First-principles data

We ran RPBE//r2SCAN+rVV10 on tetrakis(dimethylamido)titanium adsorbed on clean (0001) surface of ruthenium (1.01 nm² periodic slab model) (remark: not checked against measurements; crowded by its periodic images) and found that its molecular adsorption energy (negative if bound) is 0.55 eV.
When the Sb$_{\mathrm{B}}$ defect in cubic BAs (electrically neutral) is calculated with DFT (r2SCAN) (remark: rough, as its electronic state depends on the k-points), the off-centre shift of antimony relative to the lattice site is 0.17 Å.
When the Va$_{\mathrm{Al}}$ defect in Cu$_2$Al$_3$ in P$\bar{3}$m1 (aluminum site, Wyckoff 1a) is calculated with r2SCAN + defect scattering theory (remark: not checked against measurements), the Δρ$_0$,avg/c in the dilute limit is 12.6 μΩ cm per at.%, the a-axis residual resistivity per atomic percent in the dilute limit is 10.8 μΩ cm per at.% and the dilute-limit defect resistivity per at.% for current along c is 16.1 μΩ cm per at.%.
When a Si atom (bonded to 3 Si at 2.39 to 2.44 Å; 0.0 Å from the defect's centre; 0.5 Å into the Si from the interface) at a Si dangling bond (backed by three Si, a model of the Pb1 centre) (charge -1; 0.5 Å into the Si from the interface) in a stack of SiO$_2$ on (001) silicon (model 4) is calculated with hybrid DFT (HSE06) (remark: one small model of the interface), the IAO partial charge on Si in the ground state is -0.37 e.
When the etch step (*O)3SiH + HF(g) + NH3(g) → (*O)3SiF + H2(g) + NH3(g) (HF replacing H, with NH3 as the proton's relay) on α-cristobalite SiO2(101) with 4.9 Si-H per nm² (lateral cell size: 1.63 nm²) is calculated with r2SCAN+rVV10 (remark: the saddle covers only a later part of the step), the Si-F distance at the transition state (a bond that the reaction forms) is 1.64 Å, the N-H distance at the transition state (a bond that the reaction forms) is 1.02 Å, the H-H distance at the transition state (a bond that the reaction forms) is 1.20 Å, the fluorine–hydrogen separation in the transition state for the bond that breaks is 4.54 Å, the nitrogen–hydrogen separation in the transition state for the bond that breaks is 1.13 Å and the silicon–hydrogen separation in the transition state for the bond that breaks is 1.60 Å.
When an O atom (bonded to 1 In and 3 Zn at 1.97 to 2.42 Å) in amorphous In-Ga-Zn oxide (In:Ga:Zn = 1:1:4) (defect-free, quenched sample 1) is calculated with LAK on r2SCAN geometries (remark: such values missed their lab check; a learned potential made the glass), the ¹⁷O C_Q is -2.60 MHz.
We ran HSE06 (partly with r2SCAN force constants) + T-matrix and Boltzmann transport on the Al$_{\mathrm{In}}$ defect in InP (neutral defects at 1e20 cm⁻³) (remark: the same calculation in r2SCAN missed its lab check) and found that its phonon thermal conductivity degradation (T = 300 K) is 48 % and its defect-induced thermal resistivity at room temperature is 13 m K/kW.
When (cyclopentadienyl)tris(dimethylamido)hafnium adsorbed on a full inhibitor layer of butyl(dimethylamino)dimethylsilane (bound by SiMe2(nBu)(NMe2) + H* → SiC6H15* + C2H7N; 2.5 per nm²), less one molecule per cell, on non-crystalline HfO$_2$ with 6.7 surface OH groups per square nanometer (A = 1.19 nm², P = 10 Pa) is calculated with transition-state theory on HSE06-D3(BJ)//r2SCAN+rVV10 (remark: not checked against measurements; one patch of a glass that a learned potential made; with estimated vibrations), the log10 of the equilibrium fractional coverage by the intact molecule at 250 °C, ignoring reactions is -6.2.